crystal & symmetry & system & theory & remark & result \\
\hline
In₂YCsCl₆ & #146 & mercury substituting for indium (site 2 of 2), on 1 of 6 sublattice sites & PBEsol & - & ΔE_sub 1.38 eV \\
Ga₄In₅Zn & #12 & - & PBEsol & - & atomic volume 21.7 Å³ per atom \\
Al₂Ga₃InP₃Sb₂As & #1 & - & r2SCAN & - & mean separation ⟨d⟩ between gallium and its 4 closest neighbors 2.488 Å \\
Al₂VTi₃C₂ & #164 & - & HSE06 & - & incompressibility 166 GPa \\
PtPd3Bi8 & R-3 & neutral Pt-on-Bi antisite (next to 1 Bi and 3 Pd), 24-atom cell, from the pure elements & r2SCAN & - & formation enthalpy 1.14 eV \\
Cd₃Mg₂STe₄(100) slab & #44 & thickness t = 4.5 Å & r2SCAN & - & CBM depth below vacuum 3.13 eV \\
VWTa₂S₈ & #25 & chlorine substituting for sulfur (next to 1 Ta and 2 V), on 1 of 16 sublattice sites & HSE06+D3(BJ) & - & cell spin magnetic moment 3.003 Bohr magnetons; largest atomic spin magnetic moment 1.446 Bohr magnetons \\
Sr₃SSe₂(112̄0) slab & #164 & thickness t = 10.8 Å & r2SCAN+D3(BJ)-ATM & - & CBM depth below vacuum 1.97 eV \\
MnNaSi₂O₆ pyroxene & - & nickel substituting for manganese, on 1 of 4 sublattice sites & r2SCAN+rVV10 & - & cell spin magnetic moment 13 Bohr magnetons; largest atomic spin magnetic moment 3.407 Bohr magnetons \\
defect chalcopyrite manganese gallium selenide & - & silver substituting for manganese, on 1 of 5 sublattice sites & r2SCAN & - & ΔE_sub 2.19 eV \\
SnVO₄(110) slab & #109 & thickness t = 13.9 Å & HSE03 & - & electronic density of states near the Fermi level (within about 0.2 eV) 0.084 states/eV per atom; spin polarization P close to the Fermi level 100 %; largest atomic spin magnetic moment 0.964 Bohr magnetons \\
Nb₅Se₄(110) slab & #87 & thickness t = 20.9 Å & HSE06 & doubtful: it includes the strain energy of another functional's geometry & E_surf 0.62 J/m² \\
Ni₆PtPd₃ & #6 & - & HSE06 & doubtful: the cells may be in different spin or electronic states, so their differences needn't come from the stated change & electronic density of states near the Fermi level (within about 0.4 eV) 0.299 states/eV per atom; spin polarization P close to the Fermi level -22.17 %; largest atomic spin magnetic moment 1.325 Bohr magnetons \\
TiSnSe4 & C2/m & sheet, 1 layer & vdW-DF-C09 & - & electronic density of states near the Fermi level (within about 0.2 eV) 0.235 states/eV per atom \\
WZn₂CuO₆ & #1 & neutral oxygen vacancy (site 1 of 6), 30-atom host supercell & AM05 & - & cell spin magnetic moment 1 Bohr magnetons; largest atomic spin magnetic moment 0.372 Bohr magnetons \\
Ga₅P₃Sb₂(010) slab & #44 & thickness t = 10.1 Å & PBEsol & - & CBM depth below vacuum 4.23 eV \\